- ordered Sc0.5Al0.5N [Pmc21]: PET-OMAD-S (machine-learned potential) volume 12 Å³/atom
- YLa2O3 [P-3m1]: r2SCAN volume 16 Å³/atom
- MnCoS3 [P21/m]: PET-OMat-S (machine-learned potential) volume 16 Å³/atom
- NaRbO [P4/nmm]: HSE06 volume 18 Å³/atom
- neptunium triiodide [Cmcm]: rVV10 volume 38 Å³/atom
- SrIrGaO6 [P312]: PBEsol volume 14 Å³/atom
- Ba2TiSnO6 [P4/mmm]: SevenNet-l3i5+D3(BJ) (machine-learned potential) volume 14 Å³/atom
- VFePt2 [Pmmn]: PBEsol (remark: doubtful) volume 13 Å³/atom
- La2MgSiO6 [I4/m]: r2SCAN volume 11 Å³/atom
- ordered K0.5Na0.5Sr0.5Ca0.5Br3 [R3]: PBEsol+D3 volume 33 Å³/atom
- BiIn2IrO8 [Cmmm]: HSE06 (remark: not the ground state) volume 13 Å³/atom
- HfCoAs [Pnma]: r2SCAN volume 15 Å³/atom